First-principles data

r²SCAN gives O13Th2V4 (I4/mmm) a volume of 12.0 Å³/atom.